tetragonal As2CuYb(100) surface (P4/nmm, No. 129), 9.7 Å film by HSEsol (remark: doubtful: it includes the strain energy of another functional's geometry) -> γ_surf 1.15 J m⁻²
orthorhombic EuH2(010) surface (Pnma, No. 62), 5.4 Å film by PET-OMat-S (machine-learned potential) -> γ_surf 0.60 J m⁻²